Simulation summary

At the PBEsol, Reuss's bound at 300 K level, ScRe$_3$OsSi$_2$ in Amm2 shows a B$_R$ (300 K, PBEsol) of 256.4 GPa.